DFT results

1. V3Mo4 (R-3, rhombohedral): r2SCAN N(E) within ~0.4 eV of E_F 0.724 states/eV per atom
2. Sc2Co3Al (R-3m, rhombohedral): v2-sregTM N(E) within ~0.4 eV of E_F 1.198 states/eV per atom